Calculated properties

Q: What does r²SCAN give for rhombohedral Cu8Sc3Li (space group R3m)?
A: The bulk modulus B0 is 109 GPa.

Q: What does r²SCAN give for monoclinic LaRb3F6 (space group P2_1/c)?
A: The bulk modulus B0 is 28 GPa.

Task: estimate the r2SCAN+U result for monoclinic Mo3FeCs4O12 (space group Cc).
Answer: bulk modulus B0 28 GPa

Task: estimate the r2SCAN+rVV10 result for tetragonal ZnMg3Te4 (space group I-42m).
Answer: bulk modulus B0 42 GPa